First-principles data

[r²SCAN] tetragonal SnGaHf (P4/nmm): magnetization M = 0.00 μB/atom
[r²SCAN] LiBa3SiTe4I3 (P63), (10-10) surface, another cut: surface formation energy = 0.25 J m-2
[r2SCAN+D4] TaS2Cl2 (C2/m): modulus of elasticity in shear = 18 GPa, E = 44 GPa
[r2SCAN+U+rVV10] triclinic Cr4O5F2 (P1): modulus of elasticity in shear = 51 GPa, E = 131 GPa